{"compound": "Ca4Mg", "space_group": "#87", "method": "r2SCAN", "E_form [eV atom⁻¹]": -0.01}
{"compound": "Ta2NbWO6", "space_group": "#146", "method": "HSE06", "E_form [eV atom⁻¹]": -1.92}
{"compound": "LaRh2Cu4", "space_group": "#139", "method": "MACE-MPA-0 (machine-learned potential)", "elastic stiffness c44 [GPa]": 18.73, "ν_VRH": 0.373, "longitudinal acoustic velocity (polycrystalline average) [km s⁻¹]": 4.192, "transverse acoustic velocity v_T in polycrystalline form [km s⁻¹]": 1.889, "Debye temperature from elastic constants [K]": 253.2}
{"compound": "MnOsAl", "space_group": "P4/nmm", "system": "+2% uniaxial strain along [100]", "method": "HSE06", "density of states N(E) averaged over approximately E_F ± 0.2 eV [states/eV per atom]": 0.448, "energy difference ΔE with respect to the unstrained lattice [meV atom⁻¹]": 4.616, "uniaxial stress (tension positive) [GPa]": 6.024}
{"compound": "BaBeSbH", "space_group": "#156", "system": "same cell size and shape as SrBeSbH", "method": "PBEsol", "static relative permittivity": 13.8}
{"compound": "PbSnTe2", "space_group": "#160", "system": "uniaxial strain ∥ [1-100]: -2.4%", "method": "r2SCAN", "lowest Γ-point phonon frequency excluding acoustic modes (imaginary reported as negative) [cm-1]": 38.52}
{"compound": "CdZn4S4Te", "space_group": "R3m", "method": "Stillinger-Weber (force field)", "Hill shear modulus [GPa]": 37.55, "Young's modulus E in the Hill approximation [GPa]": 99.73, "elastic stiffness c11 [GPa]": 170.2, "elastic stiffness c12 [GPa]": 80.15, "elastic stiffness c13 [GPa]": 62.08, "elastic stiffness c33 [GPa]": 133.0}
{"compound": "B3As2Sb", "space_group": "#44", "system": "ε_biax = -1.2% in the (010) plane", "method": "HSE06", "computed lowest direct band-gap energy E_dir [eV]": 1.896}